Simulation summary

tetragonal Ru<sub>2</sub>Al<sub>3</sub> [I4/mmm], vacancy-assisted Re migration, substitutional on the Ru site, paired with V_Ru
functional: DFT (r2SCAN)
remark: not checked against measurements
vacancy–solute binding energy, positive for attraction: 0.28 eV

RhSi [Pnma], Hf migration by the vacancy mechanism, on Rh's site, paired with a vacancy of Rh, axes b < a < c
functional: RPBE on r²SCAN geometries
remark: not checked against measurements; may not be converged with the cell's size
vacancy–solute binding energy, positive for attraction: 0.36 eV

orthorhombic IrSi [Pnma], vacancy-assisted Os migration, Ir-site species + V_Ir pair, cell setting with b < a < c
functional: RPBE on r²SCAN geometries
remark: not checked against measurements
vacancy–solute binding energy, positive for attraction: 0.07 eV

hexagonal TaSi<sub>2</sub> [P6<sub>2</sub>22], vacancy-assisted Ga migration, substitutional on the Si site, paired with V_Si
functional: DFT (r2SCAN)
remark: not checked against measurements
vacancy–solute binding energy, positive for attraction: 0.00 eV

cubic RhAl [Pm-3m], vacancy-assisted Cu migration, substitutional on the Rh site, paired with V_Rh
functional: DFT (r2SCAN)
remark: not checked against measurements
vacancy–solute binding energy, positive for attraction: 0.07 eV

cubic ScAl [Pm-3m], vacancy-assisted Sb migration, substitutional on the Sc site, paired with V_Sc
functional: PBEsol on r²SCAN geometries
remark: not checked against measurements; may not be converged with the cell's size; the host rearranges differently round the pair and the lone vacancy; in the lowest pair an atom of Al has filled the Sc vacancy and left its own site empty
vacancy–solute binding energy, positive for attraction: 0.88 eV

cubic IrAl [Pm-3m], vacancy-assisted Sb migration, substitutional on the Al site, paired with V_Al
functional: RPBE on r²SCAN geometries
remark: not checked against measurements; may not be converged with the cell's size
vacancy–solute binding energy, positive for attraction: 0.64 eV

hexagonal HfB<sub>2</sub> [P6/mmm], vacancy-assisted Nb migration, substitutional on the Hf site, paired with V_Hf
functional: RPBE on r²SCAN geometries
remark: not checked against measurements; may not be converged with the cell's size
vacancy–solute binding energy, positive for attraction: 0.30 eV

hexagonal VN [P-6m2], vacancy-assisted Ge migration, on the V sublattice, in a pair with one V vacancy
functional: PBEsol on r²SCAN geometries
remark: not checked against measurements; a structure wasn't relaxed in its final electronic state
vacancy–solute binding energy, positive for attraction: 0.37 eV

cubic ZrC [Fm-3m], vacancy-assisted Si migration, substitutional on the C site, paired with V_C
functional: PBEsol on r²SCAN geometries
remark: not checked against measurements
vacancy–solute binding energy, positive for attraction: 0.13 eV

orthorhombic MoN [Pnma], vacancy-assisted Sc migration, Mo-site substitution plus Mo vacancy, b < c < a cell convention
functional: optB86b-vdW on r²SCAN geometries
remark: not checked against measurements; the perfect host can distort, which makes this less sure; a structure wasn't relaxed in its final electronic state
vacancy–solute binding energy, positive for attraction: 0.35 eV

RuSi [Pm-3m], Rh migration by the vacancy mechanism, on Si's site, paired with a vacancy of Si
functional: optB86b-vdW on r²SCAN geometries
remark: not checked against measurements
vacancy–solute binding energy, positive for attraction: 0.03 eV

Nb2N [P-31m], Ge migration by the vacancy mechanism, on Nb's site, paired with a vacancy of Nb
functional: PBEsol on r²SCAN geometries
remark: not checked against measurements
vacancy–solute binding energy, positive for attraction: 0.75 eV

NbN [P-6m2], In migration by the vacancy mechanism, on Nb's site, paired with a vacancy of Nb
functional: PBEsol on r²SCAN geometries
remark: not checked against measurements
vacancy–solute binding energy, positive for attraction: 0.46 eV

tetragonal Ti<sub>2</sub>CN [I4<sub>1</sub>/amd], vacancy-assisted vanadium migration, alloy with ordered site occupancy, diffusing atom at a Ti lattice site, forming a pair with a missing Ti atom
functional: RPBE on r²SCAN geometries
remark: not checked against measurements
vacancy–solute binding energy, positive for attraction: 0.17 eV

tetragonal NbAl<sub>3</sub> [I4/mmm], vacancy-assisted Zr migration, substitutional on the Al site, paired with V_Al
functional: optB86b-vdW on r²SCAN geometries
remark: not checked against measurements
vacancy–solute binding energy, positive for attraction: 0.16 eV

trigonal Ta<sub>2</sub>C [P-3m1], vacancy-assisted Os migration, substitutional on the Ta site, paired with V_Ta
functional: RPBE on r²SCAN geometries
remark: not checked against measurements
vacancy–solute binding energy, positive for attraction: 0.37 eV

tetragonal IrO<sub>2</sub> [P4<sub>2</sub>/mnm], vacancy-assisted Ca migration, substitutional on the Ir site, paired with V_Ir
functional: PBEsol on r²SCAN geometries
remark: not checked against measurements; a structure wasn't relaxed in its final electronic state
vacancy–solute binding energy, positive for attraction: 0.06 eV

NiAl [Pm-3m], V migration by the vacancy mechanism, on Al's site, paired with a vacancy of Al
functional: optB86b-vdW on r²SCAN geometries
remark: not checked against measurements; in the lowest pair an atom of Ni has filled the Al vacancy and left its own site empty
vacancy–solute binding energy, positive for attraction: 0.14 eV

orthorhombic TiSi<sub>2</sub> [Cmcm], vacancy-assisted Nb migration, Ti-site substitution plus Ti vacancy, a < c < b cell convention
functional: RPBE on r²SCAN geometries
remark: not checked against measurements
vacancy–solute binding energy, positive for attraction: 0.13 eV

cubic PtAl<sub>2</sub> [Fm-3m], vacancy-assisted Ag migration, substitutional on the Al site, paired with V_Al
functional: DFT (r2SCAN)
remark: not checked against measurements
vacancy–solute binding energy, positive for attraction: 0.07 eV

trigonal V<sub>2</sub>N [P-31m], vacancy-assisted Cr migration, on the V sublattice, in a pair with one V vacancy
functional: RPBE on r²SCAN geometries
remark: not checked against measurements
vacancy–solute binding energy, positive for attraction: 0.14 eV

trigonal Ni<sub>2</sub>Al<sub>3</sub> [P-3m1], vacancy-assisted Ta migration, substitutional on the Al site, paired with V_Al
functional: RPBE on r²SCAN geometries
remark: not checked against measurements
vacancy–solute binding energy, positive for attraction: 0.18 eV

Mo3Si [Pm-3n], Rh migration by the vacancy mechanism, on Mo's site, paired with a vacancy of Mo
functional: RPBE on r²SCAN geometries
remark: not checked against measurements
vacancy–solute binding energy, positive for attraction: 0.75 eV